Computed values

PBE+D3 predicts that BiVO2(SeO3)2 (P21/c) has a formation energy of -1.36 eV per atom.
DFT (PBEsol) predicts that CuAl2-type BMn2 has a formation energy of -0.44 eV per atom. Measurements on BMn2 (I4/mcm) find a formation enthalpy of -91.6 kJ/mol, or -0.316 eV/atom (tetragonal, 298 K).